DFT results

initially bare GaAs(110), after adsorbing 3.0 Cl per nm², removal of one surface atom as AsCl3(g), 1.35 nm² cell by rev-vdW-DF2//r2SCAN+rVV10 (remark: not checked against measurements; a rebuilt layer, which a real surface needn't reach; an upper bound) => ΔE_removal at the most favorable site found, with any ligands drawn from the surface 4.56 eV
zinc-blende AlAs (F-43m), Ti on Al's site, with the pure elements as reservoirs by rev-vdW-DF2 with HSE06 band edges (remark: not checked against measurements) => energy of defect formation with the Fermi level at the gap centre 1.00 eV, ground-state defect charge for E_F − E_V = E_g/2 1 e
gas-phase dissociative electron attachment e⁻ + LaCl2(NMe2) → LaCl(NMe2) + Cl⁻ by PBE0-D3(BJ)//ωB97X-D3(BJ) (remark: not checked against measurements) => thermochemical reaction threshold ΔE(0 K) 1.78 eV
low-k organosilicate glass (SiCOH) with a 1:1 CH3:Si ratio (Si₂₂C₂₂O₃₃H₆₆ supercell), reaction Si-O + H2 → Si-H + H-O of one molecule with one Si-O bond, at the bond with the lowest transition state found by r2SCAN+rVV10 (remark: barely checked against measurements; the glass is a bond-switching model; probably about 0.2 eV too low, to judge by coupled cluster on molecules) => barrier height from the molecule's lowest-energy configuration adjacent to the bond 2.55 eV
P42/nmc tetragonal HfO₂, La on 12.5% of cation sites, compensating O vacancies on 3.12% of O sites, clamped to the polar phase's (001) plane at -2% biaxial strain, in its own lowest orientation, one quasi-random Hf28La4O62 cell by r²SCAN (remark: not checked against measurements; the tetragonal cell is distorted, and is tetragonal only on average) => calculated energy gap (counting any defect levels) 4.52 eV
the gas-phase protolysis AlCl3 + H2O2 → Al(OOH)Cl2 + HCl by ωB97X-D3(BJ) => H-Cl bond length in the second product (bond formed by the reaction) 1.28 Å, H–Cl Mayer bond order in the second product (new bond) 0.99
cubic Y₂O₃ (Ia3̄), point defect Hᵢ, charge -1, C3 symmetry by PBEsol at r2SCAN's lattice => average H–Y bond length over 4 bonds to the defect H 2.308 Å
amorphous oxide of In and Zn in the atomic ratio 2:1, In atom (neighbours O at 2.05, 2.08, 2.16, 2.19 and 2.21 Å; nearest metal In at 3.04 Å; 2.76 Å from the defect) at an O vacancy (charge +2; the missing O was bonded to 3 In; nearest metals In at 2.2 Å, In at 2.2 Å, In at 2.8 Å, In at 3.3 Å and In at 3.6 Å) by LAK ΔSCF on r2SCAN geometries (remark: not checked against measurements; a learned potential made the glass; includes a lasting rearrangement of the glass; without the cell's charged background, about 0.2 eV higher per unit of positive charge) => In 3d chemical shift in binding energy, referenced to the average of all In sites in the defect-free film 0.33 eV
oxygen vacancy near the a-Al₂O₃/a-SiO₂ interface, 2.1 Å into the amorphous Al2O3 from interface 1 by r²SCAN (remark: one site in one model; a metastable level in HSE06; an unsure charge correction; a lower structure may be missing; the same calculation in HSE06 missed its lab check) => trap energy E_T − E_V for the +2/+1 transition, with respect to the a-Al₂O₃ valence band 3.42 eV
amorphous InGaZnO₄ with a low mass density of 5.53 g cm⁻³, O atom (bonded to 1 In and 2 Ga; 2.82 Å from the defect) at interstitial H (charge +1; as a hydroxyl; nearest metals Ga at 2.3 Å, Zn at 2.6 Å, Zn at 2.7 Å, Ga at 2.9 Å and In at 3.1 Å) by HSE06 on r2SCAN geometries (remark: such values missed their lab check; a learned potential made the glass) => electric quadrupole coupling constant C_Q of the O-17 nucleus 3.72 MHz
Li and Al co-doped wurtzite ZnO (25% and 25% of cation sites, respectively), stress-free, one quasi-random Zn24Li12Al12O48 cell by r2SCAN+rVV10 (remark: not checked against measurements) => piezoelectrically stiffened longitudinal sound velocity along the c axis 6.82 km s⁻¹
polar orthorhombic (Pca21) HfO2, clamped to the polar phase's (111) plane at 0% biaxial strain, in its own lowest orientation by HSE06 on r2SCAN+rVV10 geometries (remark: not checked against measurements) => ΔE vs. polar Pca21 film 0.0 meV per formula unit
reaction ZrF₄(C₂H₄)(g) → ZrF₄(g) + C₂H₄(g) by PBE0-D3(BJ)//ωB97X-D3(BJ) (remark: not checked against measurements) => ΔE_diss(0 K) 0.30 eV
aqueous oxidation of the Si-Si bond of SiH(OH)-SiH2 in the ring SiH(OH)(SiH2)4 (a cluster model of amorphous silicon) by H2O2, 3 further explicit waters, etchant at 1 mol/L, multistep oxidation by LC-ωPBE-D3(BJ)/SMD//B3LYP-D4 (remark: this method missed its lab check; the change with temperature is unreliable) => lg(k/s⁻¹) per bond from Eyring theory at 80 °C and c(etchant) = 1 mol/L -4.5
fluorinated silicate glass (SiOF) containing 7 at.% F (Si₃₆F₈O₆₈ cell), one He atom, at one cell's lowest site, centred 2.91 Å from the nearest atom of the undisturbed glass, closest contact He to O 2.92 Å by r2SCAN+rVV10 (remark: not checked against measurements; the glass is a bond-switching model) => E(host + dissolved gas) − E(host) − E(free gas) -0.04 eV, zero-point energy correction to the solution energy 0.02 eV
orthorhombic Pca2_1 ZrO₂ with Gd and Si on 6.25% and 3.12% of the cation sites and compensating V_O on 1.56% of the O sites, stress-free, one quasi-random Zr29Gd2SiO63 cell, uniform polarization reversal through the tetragonal structure by r2SCAN+rVV10 (remark: 4f levels left out) => volume per cation site at the transition state 34.21 Å³, calculated energy gap (at the transition state) 4.03 eV
w-Al₀.₇₅Sc₀.₂₅N:Lu with Lu at 4.17% of cation sites, stress-free, one quasi-random Al34Sc12Lu2N48 cell by GGA-PBEsol (remark: not checked against measurements) => a 3.251 Å, lattice parameter c 5.006 Å
Cu(111) (clean surface), C atom (bonded to 2 H, O and C) of intact adsorbed EtOH, coverage 1.14 per nm² by PBEsol ΔSCF on r2SCAN+rVV10 geometries (remark: not checked against measurements; the hole is probably overscreened in this small cell) => core-level C 1s binding-energy shift (relative to C bonded to 2 H, O and C in gaseous EtOH, after adding the adsorbate-free surface's work function) -0.94 eV
amorphous SiO₂ surface bearing 4.1 OH groups per nm², reaction O-H* + SiMe3(OMe) → O-SiMe3* + MeOH (first ligand exchange), 1.45 nm² cell by rev-vdW-DF2//r2SCAN+rVV10 (remark: not checked against measurements; one patch of a glass that a learned potential made) => precursor-state adsorption energy before reaction (negative = bound) -0.98 eV, ΔE_rxn from the separated reactants to the separated products -0.43 eV, reaction energy from separated reactants to adsorbed products, before desorption -0.76 eV, desorption energy of the gaseous product 0.32 eV
cubic Ta (Im3̄m), under a constant hydrostatic pressure of 8 GPa, in tension along [111], other stresses relaxed, stress and strain counted from the hydrostatic state by RPBE => true stress in tension at 1% strain 2.18 GPa, true stress in tension at 2.5% strain 5.27 GPa, true stress in tension at 5% strain 9.76 GPa, true stress in tension at 7.5% strain 12.6 GPa, true stress in tension at 8.8% strain 13.0 GPa, true stress in tension at 10% strain 13.3 GPa
L12 LaTl3 (Pm-3m), r2SCAN structure by LAK => average carrier speed at the Fermi level 8.72 ×10⁵ m/s
CF₃⁺ formation from gas-phase CHF₃ (e⁻ + CHF₃ → CF₃⁺ + H + 2e⁻) by B2GP-PLYP-D3(BJ)//ωB97X-D3(BJ) (remark: this method's mean absolute error is over its lab check's limit) => thermochemical reaction threshold ΔE(0 K) 13.49 eV
a 6-atom Co cluster on monolayer 1T-PtSe2 by r2SCAN+rVV10 (remark: this method missed its lab check; reactions weren't searched for, so a lower one may exist) => energy of the surface-bond-breaking configuration relative to the lowest-energy intact configuration -5.33 eV
orthorhombic Lu₃Ru₂Ge₃ (Cmcm), r2SCAN structure, axes a < b < c by GGA-PBEsol => ballistic conductance per unit area across the (001) plane 0.181 ×10¹⁵ S/m², ballistic conductance per unit area across the (100) plane 0.313 ×10¹⁵ S/m², ballistic conductance per unit area across the (010) plane 0.206 ×10¹⁵ S/m², ballistic conductance per unit area across the (110) plane 0.296 ×10¹⁵ S/m², ballistic conductance per unit area across the (101) plane 0.303 ×10¹⁵ S/m², ballistic conductance per unit area across the (011) plane 0.198 ×10¹⁵ S/m²